Simulation summary

HSE06 run on polar orthorhombic HfO₂ (Pca2₁), defect pair of a lanthanum-on-hafnium substitution and a lanthanum-on-hafnium substitution, charge -1, spin 1/2, about C1 symmetry, nucleus: Hf with 7 O at 2.03 to 2.23 Å, 2.23 Å from the atom with the most spin (remark: this charge is never the stable one; the defect's images may have set the spin's place; the electron may be partly the host's own; the isotropic part lacks core polarization) finished: isotropic component of the ¹⁷⁷Hf hyperfine tensor = -8.56 MHz, axial part (A∥ − A_iso)/2 of the ¹⁷⁷Hf hyperfine tensor = 0.28 MHz